According to optB88-vdW//r2SCAN+rVV10, the reaction Mo(CO)6 → Mo(CO)6* (between the inhibitors) at a full inhibitor layer of 2,2,6,6-tetramethyl-3,5-heptanedione (enol) (bound by Hthd → C11H19O2* + ½ H2; 1.3 per nm²) on clean Mo(110) surface (surface cell area 1.54 nm²) (remark: not checked against measurements) has an energy change of reaction from isolated reactants to adsorbed products of -3.64 eV.
According to r2SCAN+rVV10, the reaction Ru(tmm)(CO)3 → Ru(tmm)(CO)2* + CO* (Ru(tmm)(CO)3 = tricarbonyl(trimethylenemethane)ruthenium) at a full inhibitor layer of hexanethiol (bound by HexSH → C6H13S* + ½ H2; 5.7 per nm²) on clean Ru(0001) surface (surface cell area 1.57 nm²) (remark: not checked against measurements; a spectator ligand has slipped on or left its metal; the inhibitors move aside, over an unknown barrier) has an energy change of reaction from isolated reactants to adsorbed products of 1.01 eV.